When the Si_Hf-Ta_Hf complex in ferroelectric orthorhombic hafnium oxide is calculated with HSE06 (remark: the host may rearrange around Si_Hf–Ta_Hf(+3)), the pair binding energy (Fermi level at the host's own trapped hole's level, positive if bound) is 0.25 eV.